Computed values

formula & symmetry & system & method & computed smallest direct gap [eV] \\
\hline
ordered Mg0.2Hg0.8S & P3m1 & -3% uniaxial strain parallel to [1-100] & ωB97X & 5.167 \\
As2 O2 S1 & C2 & under biaxial strain of +1.5% in the (001) plane & GLLB-SC & 4.717 \\
Cs1 In1 Se2 Zn1 & Cmme & - & evGW0@r²SCAN & 0.608 \\
C20H14N4 & P-1 & at 6 gigapascals & r²SCAN+D3(BJ) & 1.955 \\